formula  space group  system  method  result
Pb₄S₂SeTe  P1̄, no. 2  Liᵢ⁰, cell size N_atoms = 32  DFT-HSE06  calculated widest gap in the density of states around EF 0.833 eV; calculated energy gap between occupied and unoccupied states 0.000 eV
ZnGa4As4S  R3m  Ge substituting for As (site 3 of 4), 1 in 16  DFT-PBEsol  calculated widest gap in the density of states around EF 0.471 eV; calculated energy gap between occupied and unoccupied states 0.000 eV
CdMgS₆Zn₄  R3m, no. 160  Va_Cd⁰, cell size N_atoms = 48  vdW-DF-cx  calculated widest gap in the density of states around EF 1.841 eV; calculated energy gap between occupied and unoccupied states 0.000 eV
lithium niobate-type zinc metagermanate  -  B_Ge, sublattice concentration 1/8  DFT-HSE06  calculated widest gap in the density of states around EF 2.945 eV; calculated energy gap between occupied and unoccupied states 0.466 eV; net magnetic moment of the simulation cell (spin only) 1 Bohr magnetons; maximum site-projected spin moment 0.176 Bohr magnetons